DFT results

Formula  Space group  Theory  Result
corundum-type In2O3  R-3c  the study of doping limits (r²SCAN, against HSE06's band edges)  n-type Fermi-level limit below E$_{C}$ -2.12 eV; p-type pinning energy relative to the VBM 0.94 eV; doping limit (lesser of n-type and p-type) -2.12 eV
BiIrSe  P213  the study of doping limits (r²SCAN, against HSE06's band edges)  n-type Fermi-level limit below E$_{C}$ -0.23 eV; p-type pinning energy relative to the VBM -0.36 eV